crystal	system	theory	remark	energy relative to the rutile phase [meV per formula unit]
anatase TiO2 with 1 Ba for Ti and 1 O vacancy in 16 formula units	lowest arrangement found, stress-free	PBEsol	the same calculation in r2SCAN+rVV10 missed its lab check; the rutile cell is partly reconstructed; the rutile cell can't hold a distortion that may lower it; the anatase cell is partly reconstructed; these methods wrongly put other TiO2 phases below rutile	-50.5